SevenNet-l3i5 (machine-learned potential) run on CaRhSn (space group P4/nmm) finished: volume = 24.0 Å³/atom
r2SCAN+rVV10 run on Mo2IrNi (space group Pmmm) finished: volume = 13.8 Å³/atom
HSE06 run on TaW2Cr (space group Imm2) finished: volume = 15.2 Å³/atom
MS0 run on YTi2N3 (space group I4/mmm) finished: volume = 11.3 Å³/atom